Task: estimate the r2SCAN result for orthorhombic Rb2MoO3(SeO3) in Pnma, no. 62.
Answer: K/G 1.61, compressional wave velocity 3.40 km/s, shear wave velocity 1.98 km/s, average sound velocity 2.20 km/s, Debye characteristic temperature 252 K and minimum phonon thermal conductivity 0.61 W/m·K

Q: What does r²SCAN+U give for MnGaF5·2H2O in Imma?
A: The Mn 3d electron count per atom (filled states) is 5.1, the occupied Mn 3d band center relative to the valence band maximum is -1.55 eV, the Ga 4s electron count per atom (filled states) is 0.4, the occupied Ga 4s band center relative to the valence band maximum is -7.82 eV, the Ga 4p electron count per atom (filled states) is 0.5 and the occupied Ga 4p band center relative to the valence band maximum is -5.65 eV.

Q: What does r2SCAN give for orthorhombic Ba2MgPt2 in Ibam, no. 72?
A: The 5d-projected local density of states at the Fermi level per eV per barium atom is 0.50 and the 5d-projected local density of states at the Fermi level per eV per platinum atom is 0.094.

Q: What does r2SCAN give for monoclinic Zr2CuGa2 in C2/m, no. 12?
A: The DOS at the Fermi level is 0.40 per eV per atom.

Task: estimate the r²SCAN shifted to the HSE06 gap result for monoclinic zinc dichromate in P21, no. 4.
Answer: refractive index at 589 nm in a direction 38° from the a axis 2.09, refractive index along the b axis at 589 nm 2.10 and principal refractive index at 589 nm (axis inclined 26° to c) 2.11

Task: estimate the r2SCAN result for tetragonal Zr3Au4Sn4 in I-42m, no. 121.
Answer: me* (∥ ab) 1.1 m_e and me* along c 0.36 m_e

Task: estimate the r2SCAN result for orthorhombic Ca4TlPbN2 in Amm2, no. 38.
Answer: bare intraband plasma frequency ħω_p 3.53 eV, lowest principal unscreened plasma frequency 0.34 eV, ħω of the lowest plasmon 10.70 eV, αs (opaque sample) 49 %, light transmittance τv of a 10 nm layer 42 % and spectral width of the hyperbolic regime 1.99 eV

Task: estimate the r²SCAN+rVV10 result for triclinic C13H14FIN2 in P-1, no. 2.
Answer: enthalpy of formation -0.1 eV/atom

Task: estimate the r2SCAN result for Sr2PtAuN in P4/mmm.
Answer: shear modulus 35.7 GPa, Young modulus 92.3 GPa, lateral contraction ratio ν 0.29, theoretical density 8.67 g/cm^3, bulk modulus 67.5 GPa and AU 1.5

Task: estimate the r2SCAN result for monoclinic Hf3Ni7Si4 in C2/m, no. 12.
Answer: shear modulus 98.0 GPa, Young modulus 252 GPa, lateral contraction ratio ν 0.29, theoretical density 9.64 g/cm^3, bulk modulus 195 GPa and AU 0.30

Task: estimate the r²SCAN+rVV10 result for Cs2ZrBr4Cl2 in C2/m.
Answer: hole effective mass along the b axis 1.1 m_e, effective mass of holes at 2° to the c-axis 4.0 m_e and effective hole mass along a direction tilted 2° from the normal to the b–c plane 47 m_e

Task: estimate the r2SCAN result for orthorhombic Y3Pd4P4 in Immm, no. 71.
Answer: plasma energy ħω_p 2.97 eV, √⟨v_F²⟩ 3.89 ×10⁵ m/s, resistivity–mean free path product (ρλ) 23.6 ×10⁻¹⁶ Ω m², minimum plasma frequency 2.24 eV, maximum plasma frequency 3.55 eV and ρ × λ (best axis) 17.9 ×10⁻¹⁶ Ω m²